Compound & Space group & System & Theory & Remark & Result \\
\hline
cubic K$_{2}$LiAlH$_{6}$ & Fm$\bar{3}$m & - & SevenNet-l3i5 (machine-learned potential) & - & average volume per atom 12.0 Å³ per atom \\
cubic Pb$_{2}$AlTaO$_{6}$ & Fm$\bar{3}$m & at 4.5 GPa & DFT-PBEsol & without LO-TO splitting & top zone-centre optical mode 852 cm-1 \\
orthorhombic Cd$_{3}$Hg$_{2}$S$_{4}$Te & Imm2 & - & hybrid DFT (HSE06) & doubtful & hole effective mass (harmonic mean over directions) 0.514 m_0 \\
trigonal Cr$_{3}$Co$_{4}$Ge$_{2}$ & P$\bar{3}$m1 & - & hybrid DFT (HSE06) & doubtful: the cell isn't fully relaxed & average volume per atom 11.7 Å³ per atom \\
zircon-type gadolinium arsenate & - & - & SOGGA & - & ΔE$_{f}$ -2.39 eV/atom \\
monoclinic Hf$_{3}$Zn$_{2}$CdGa$_{6}$ & C2/m & - & hybrid DFT (HSE06) & - & ΔE$_{f}$ -0.37 eV/atom \\
orthorhombic PbSi$_{2}$CGe$_{2}$ & Imm2 & - & BEEF-vdW & - & ΔE$_{f}$ 0.43 eV/atom \\
rhombohedral Pb$_{3}$CdSe$_{2}$Te$_{2}$ & R$\bar{3}$m & - & DFT-PBEsol & - & effective mass of electrons 0.15 m_0 \\
monoclinic ScAg$_{3}$As$_{2}$O$_{8}$ & C2/m & - & r2SCAN+D3(BJ)-ATM+SOC & - & average volume per atom 13.2 Å³ per atom \\
Mg4ZnSe5 & R-3m & - & DFT (LDA) & - & average volume per atom 19.7 Å³ per atom \\
HgPb2Cl4 & C2/m & - & rSCAN & doubtful: it includes the strain energy of another functional's geometry & ΔE$_{f}$ -1.10 eV/atom \\
rhombohedral nickel oxide & R$\bar{3}$m & -3% uniaxial strain along [1-100] & PBEsol+SOC & - & net magnetic moment μ 0.00 Bohr magnetons per atom \\